First-principles data

With r²SCAN, we obtain for In12 Rh1 Sc4 (Im-3m, cubic) a formation enthalpy of -0.37 eV atom⁻¹.
Calculations on KGdSiTe4 (P21) with r²SCAN+rVV10 yield a total magnetic moment per atom of 1.00 Bohr magnetons per atom.
Calculations on Sc2TiIn (Cmcm) with r²SCAN yield a bulk elastic modulus of 74 GPa.
Calculations on F1 Mn1 O1 (Pm, monoclinic) with HSE yield a maximum absolute local magnetic moment on Mn (atomic-sphere integration) of 3.60 Bohr magnetons and a maximum absolute local magnetic moment on O (atomic-sphere integration) of 0.17 Bohr magnetons.
With r²SCAN, we obtain for Ce1 Ge1 Ti1 (I4/mmm, tetragonal) a spontaneous magnetization of 0.51 T and a Fermi-level spin polarization of 66 %.
Calculations on Mo2 S4 Se2 V1 (P3m1, trigonal) with r²SCAN+rVV10 shifted to the HSE06 gap yield a zero-frequency electronic refractive index of 3.52, a high-frequency relative permittivity of 12.4, an optical constant n at 589 nm of 4.24, a birefringence in the long-wavelength limit of 0.876, a birefringence Δn at 589 nm of 1.435 and a photon energy hν at the 1 per micron onset of direct absorption of 1.38 eV.
With r²SCAN, we obtain for Al1 Ca1 Pd1 Si2 (I-4m2, tetragonal) a ρλ figure of merit along the worst transport axis of 23.1 ×10⁻¹⁶ Ω m².
With r²SCAN, we obtain for Be17 Hf2 (R-3m, rhombohedral) a Hf 5d partial density of states at the Fermi level per eV per Hf atom of 0.44.
With r²SCAN shifted to the HSE06 gap, we obtain for Ac2 Cs2 O10 Ti3 (I4/mmm, tetragonal) a zero-frequency electronic refractive index of 2.09, a high-frequency relative permittivity of 4.39, an optical constant n at 589 nm of 2.15, a birefringence in the long-wavelength limit of 0.048, a birefringence Δn at 589 nm of 0.046 and an Abbe number Vd of 27.
With r²SCAN, we obtain for BaSr2In6O12 (P-6) a mh* (ab plane) of 5.2 m_0 and a hole mass parallel to the c-axis of 4.6 m_0.
Calculations on SrNiIrCu (R3m) with r²SCAN yield a shear modulus of elasticity of 37.4 GPa, a tensile modulus of 98.7 GPa, a transverse contraction ratio of 0.32, a theoretical density of 8.56 g cm⁻³, a B of 84.4 GPa and an A^U of 4.9.
Calculations on magnesium telluride (Pmmn, orthorhombic) with r²SCAN+rVV10 yield a shortest Mg–Te distance of 2.76 Å.
Calculations on Ga1 Hf3 Mn2 (P4/mmm, tetragonal) with r²SCAN yield a magnitude of CQ(Ga) of 9.70 MHz and a highest nuclear quadrupole resonance frequency of gallium of 4.85 MHz.
With r²SCAN, we obtain for Ca1 Mg4 (I4/m, tetragonal) a D(EF) of 0.43 per eV per atom.
Calculations on F6 Ni1 Sn2 (C2/c, monoclinic) with r²SCAN+U shifted to the HSE06 gap yield a zero-frequency electronic refractive index of 1.76, a high-frequency relative permittivity of 3.11, an optical constant n at 589 nm of 1.81, a birefringence in the long-wavelength limit of 0.052, a birefringence Δn at 589 nm of 0.066 and an Abbe number Vd of 22.
Calculations on Co4 Ge7 Ti4 (I4/mmm, tetragonal) with r²SCAN yield an intraband plasma frequency of 2.13 eV, a Fermi velocity vF (rms) of 2.05 ×10⁵ m/s, a figure of merit ρ0λ of 24.0 ×10⁻¹⁶ Ω m², a min. plasma freq. of 1.73 eV, a maximum plasma frequency of 2.78 eV and a ρλ product along the best axis of 15.1 ×10⁻¹⁶ Ω m².
With r²SCAN+rVV10 shifted to the HSE06 gap, we obtain for stannic sulfate (C2/m, monoclinic) a photon energy hν at the 1 per micron onset of direct absorption of 5.38 eV, a calculated absorption edge offset above Eg of 0.43 eV, a photon energy hν at the 10 per micron onset of direct absorption of 6.02 eV, an absorption coefficient at 589 nm from direct transitions of 0.00 per μm and a theoretical maximum power conversion efficiency of a 0.5 μm thick solar cell from direct absorption of 0.0 %.
With r²SCAN+rVV10, we obtain for C13H11NO (P-1, triclinic) an average electron effective mass of 8.70 m_0.
With r²SCAN, we obtain for Ir3 Zn1 (I4/mmm, tetragonal) a ρλ figure of merit along the worst transport axis of 14.2 ×10⁻¹⁶ Ω m².
With r²SCAN, we obtain for In2 Mg4 Pt1 Rh1 (P-6m2, hexagonal) an elastic modulus c11 of 150 GPa, an elastic modulus c12 of 101 GPa, an elastic modulus c13 of 39.8 GPa, an elastic modulus c33 of 131 GPa and an elastic modulus c44 of 22.4 GPa.
With r²SCAN, we obtain for Cu3 Y3 Zn1 (C2/m, monoclinic) a spontaneous magnetization of 0.018 T and a Fermi-level spin polarization of 1 %.
Calculations on Ag2Au (Cmcm) with r²SCAN yield an average partial charge on silver by Bader partitioning of 0.15 e and an average partial charge on gold by Bader partitioning of -0.29 e.
With r²SCAN, we obtain for SrRhZn2 (R-3m) a strontium electric field gradient (Vzz) of -5.90 ×10²¹ V/m², a η of the EFG at Sr of 0.00, a magnitude of CQ(Sr) of 43.5 MHz, a highest nuclear quadrupole resonance frequency of strontium of 7.26 MHz, a rhodium electric field gradient (Vzz) of 1.97 ×10²¹ V/m² and a η of the EFG at Rh of 0.00.
Calculations on Ir1 La4 Pt1 (C2/c, monoclinic) with r²SCAN yield a calculated E_gap of 0.00 eV.